barium bismuth cobalt oxide Ba2BiCoO6 (I4/mmm, #139) / r²SCAN+U / electrons per atom (filled shells, Ba 5p) 5.9 / band centre from the valence band top (filled shells, Ba 5p) -10.87 eV / electrons per atom (filled shells, Bi 6s) 1.0 / band centre from the valence band top (filled shells, Bi 6s) -9.46 eV / electrons per atom (filled shells, Bi 6p) 1.1 / band centre from the valence band top (filled shells, Bi 6p) -4.58 eV